Calculated properties

orthorhombic Mg-In-Ga compound Mg2In6Ga [Immm] by PBEsol (remark: doubtful: the cell and its end members may not have kept one structure) => ΔH_mix relative to Mg8Ga (I4/mmm) and In8Ga (I4/mmm) -41.63 meV atom⁻¹
monoclinic Mg-In-Ga compound Mg4In4Ga [Cm] by PBEsol (remark: doubtful: the cell and its end members may not have kept one structure) => ΔH_mix relative to Mg8Ga (I4/mmm) and In8Ga (I4/mmm) -74.82 meV atom⁻¹